First-principles data

AsHgI3Zn2 (No. 6) was studied in DD-r²SCANH, where its calculated Eg equals 2.2 eV.
Within GGA-PBEsol, Nb8AsP7 (Cmm2) (at 3 GPa) is found to have a calculated Eg of 0.0 eV.